We ran rev-vdW-DF2//r2SCAN+rVV10 on the etch step (*O)2SiF2 + ClF3(g) → (*O)SiF3 + *OClF2 (ClF3 breaking the Si-O back bond) on α-quartz SiO₂(0001) with a silanol number of 9.7 OH/nm² (all geminal) (1.44 nm² cell) (remark: not checked against measurements) and found that its adsorption energy ΔE_ads of the unreacted species (more negative = more strongly bound) is -0.61 eV and its product energy minus the sum of the isolated reactant energies is 0.46 eV. When the etch step (*Si)2(*SiH)SiH + I(g) → (*Si)2(*SiH)Si• + HI(g) (I• taking H) on H/Si(100)-(2×1) with H-Si-Si-H dimers (1.18 nm² cell) is calculated with rev-vdW-DF2//r2SCAN+rVV10 (remark: not checked against measurements; the gas has taken charge in one state, which semilocal DFT tends to put too low; without the halogen atom's spin-orbit coupling), the adsorption energy ΔE_ads of the unreacted species (more negative = more strongly bound) is -0.81 eV. When the etch step (*Ge)2(*GeH)Ge• + CHF3(g) → (*Ge)2(*GeH)GeF + CHF2(g) (the dangling bond taking F from CHF3) on H/Ge(100)-(2×1) with H-Ge-Ge-H dimers (1.28 nm² cell) is calculated with rev-vdW-DF2//r2SCAN+rVV10 (remark: not checked against measurements), the adsorption energy ΔE_ads of the unreacted species (more negative = more strongly bound) is -0.18 eV, the overall reaction energy (isolated reactants to isolated products) is 0.69 eV, the energy change on forming the adsorbed products from the separated reactants is 0.52 eV and the desorption energy E_des of the volatile product is 0.17 eV.